Computed values

When V_O at the 180° (010) DW in polar o-phase HfO<sub>2</sub> (Pca2_1) (with the tetragonal pattern reversed and the polar layers in register, which is locally Pbca, at -2% biaxial strain across the polar axis, charge +2, defect at (0.25, 0.75, 0.25) of the non-polar parent's cell, 3-fold O site, one defect per 52 Å² of wall, wall moving with oxygen crossing the cation plane) is calculated with LDA on r2SCAN+rVV10 geometries (remark: not checked against measurements; uncorrected for its images' field, which can attract the wall), the domain-wall step barrier through the defect, easier direction is 0.904 eV, the E<sub>b</sub> (wall step through the defect, harder direction) is 1.015 eV, the overall activation energy for the domain wall to cross the defect, easier direction is 1.073 eV and the overall DW propagation barrier across the defect site (harder direction) is 1.073 eV.
When the etch step (*Ge)GeF3 + H(g) → *Ge• + GeHF3(g) (H• breaking the last Ge-Ge back bond; once the site has reacted with 2 F2) on Ge(110) capped by a monolayer of F, one on each topmost Ge (1.36 nm² cell) is calculated with HSE06-D3(BJ)//r2SCAN+rVV10 (remark: not checked against measurements), the binding energy of the reactant on the surface before reaction (negative if bound) is -0.02 eV.
We ran PBEsol on random substitution of ruthenium by platinum in ruthenium monoaluminide in Pm-3m (2.8 per 100 lattice sites, or 6% of the Ru sites) and found that its density of states at the Fermi level is 0.75 states/(eV atom).
We ran RPBE//rev-vdW-DF2 on NiCl2 adsorbed on Ni-terminated δ-Ni2Si(100) (axes b < a < c) precovered with 7.6 CH3 per nm² (1.05 nm² cell) (remark: the same calculation in rev-vdW-DF2 missed its lab check on clean surfaces; the search may have missed a lower arrangement of the layer) and found that its binding energy to the surface (negative if bound) is 0.45 eV and its change in E<sub>ads</sub> with respect to the pristine surface (positive = less strongly bound) is 3.20 eV.